First-principles data

DFT (PBE) run on Ag3Cu3Sn2 (Pm), +3% uniaxial strain along [100], other dimensions held finished: strain energy = 4.483 meV atom⁻¹, uniaxial tensile stress (negative in compression) = 2.747 GPa
DFT (PBEsol) run on Ga4PAs2Sb (R3m), +1% biaxial strain in the (0001) plane finished: strain energy = 1.972 meV atom⁻¹, mean in-plane stress (negative in compression) = 1.434 GPa
MACE-MPA-0 (machine-learned potential) run on InAlN2 (P3m1), -1.5% uniaxial strain along [0001] finished: strain energy = 2.302 meV atom⁻¹, uniaxial tensile stress (negative in compression) = -3.649 GPa
rigid-ion Morse (force field) run on andalusite (Al2SiO5), +1.5% uniaxial strain along [001] finished: strain energy = 1.924 meV atom⁻¹, uniaxial tensile stress (negative in compression) = 3.875 GPa
DFT (PBEsol) run on Cu2Sc2S3Se (C2), -3% uniaxial strain along [100] finished: strain energy = 1.739 meV atom⁻¹
SevenNet-0+D3(BJ) (machine-learned potential) run on Sc2InGaO6 (Cm), +1.2% biaxial strain in the (001) plane finished: strain energy = 2.020 meV atom⁻¹, mean in-plane stress (negative in compression) = 2.231 GPa
PET-OMat-S+D3(BJ) (machine-learned potential) run on Si2GeN4 (P21/m), +2.4% shear strain between [100] and [010] finished: strain energy = 1.580 meV atom⁻¹, shearing stress (τ) = 1.895 GPa
DFT (PBEsol) run on antiperovskite Fe3AlC, -2.25% biaxial strain in the (110) plane, other dimensions held (remark: doubtful) finished: strain energy = 13.78 meV atom⁻¹
PET-OMat-S (machine-learned potential) run on AgCu3As4S4 (Pm), -3% biaxial strain in the (001) plane, other dimensions held finished: strain energy = 17.34 meV atom⁻¹, mean in-plane stress (negative in compression) = -4.797 GPa
PET-OMAD-S (machine-learned potential) run on GaAl2Sb2As (P3m1), +2% biaxial strain in the (10-10) plane finished: strain energy = 6.847 meV atom⁻¹, mean in-plane stress (negative in compression) = 2.031 GPa
PET-OMAD-S+D3(BJ) (machine-learned potential) run on Ru4GeSi3 (R3), -1.5% biaxial strain in the (0001) plane finished: strain energy = 7.674 meV atom⁻¹, mean in-plane stress (negative in compression) = -6.553 GPa
TPSS run on NaCl-type YbSe, +2% biaxial strain in the (001) plane (remark: 4f levels left out) finished: strain energy = 8.517 meV atom⁻¹, mean in-plane stress (negative in compression) = 2.499 GPa
rigid-ion Morse (force field) run on SnGeO4 (P21/c), +1.6% biaxial strain in the (001) plane, other dimensions held finished: strain energy = 9.666 meV atom⁻¹, mean in-plane stress (negative in compression) = 9.294 GPa
PET-MAD-S 1.6 (machine-learned potential) run on BaSrTa2O6 (P4/mmm), +1.6% uniaxial strain along [100] finished: strain energy = 3.514 meV atom⁻¹, uniaxial tensile stress (negative in compression) = 5.202 GPa
DFT-LDA run on γ-InSe, +0.8% uniaxial strain along [11-20] (remark: doubtful: it includes the strain energy of another functional's geometry) finished: strain energy = 1.018 meV atom⁻¹
PET-OMAD-S (machine-learned potential) run on ZrRuSi (P-62m), +6.75% shear strain between [1-100] and [11-20] finished: strain energy = 22.57 meV atom⁻¹, shearing stress (τ) = 6.919 GPa
GFN1-xTB (tight binding) run on WMo3S8 (P-6m2), +2% biaxial strain in the (0001) plane, other dimensions held (remark: doubtful: it relaxed to a cell whose proportions differ from the given one's by over 8%) finished: strain energy = 8.706 meV atom⁻¹, mean in-plane stress (negative in compression) = 3.818 GPa
MACE-MPA-0 (machine-learned potential) run on cubic In2Ge2O7, +1.2% uniaxial strain along [111] finished: strain energy = 0.789 meV atom⁻¹, uniaxial tensile stress (negative in compression) = 1.855 GPa
DFT-LDA run on SnGeSe2 (Pmn21), +3.6% biaxial strain in the (010) plane finished: strain energy = 15.70 meV atom⁻¹, mean in-plane stress (negative in compression) = 2.652 GPa
DFT (PBEsol) run on BiSb (P2/c), -0.5% biaxial strain in the (001) plane finished: strain energy = 0.631 meV atom⁻¹, mean in-plane stress (negative in compression) = -0.623 GPa
r2SCAN meta-GGA run on SnSiS2Se2, ultrathin sheet, +6% biaxial strain in its plane finished: strain energy = 79.06 meV atom⁻¹, avg. in-plane σ_2D (tension > 0) = 4.965 N/m
r2SCAN+rVV10 run on LiNbO3 (C2/m), +0.5% uniaxial strain along [010] finished: strain energy = 0.146 meV atom⁻¹, uniaxial tensile stress (negative in compression) = 0.819 GPa
PET-OMat-S (machine-learned potential) run on Y6ScInN8 (C2/m), +2.25% uniaxial strain along [001], other dimensions held finished: strain energy = 6.326 meV atom⁻¹, uniaxial tensile stress (negative in compression) = 6.308 GPa
DFT (PBEsol) run on Ge5STe4 (Cm), +2.4% biaxial strain in the (001) plane, other dimensions held finished: strain energy = 7.787 meV atom⁻¹, mean in-plane stress (negative in compression) = 2.143 GPa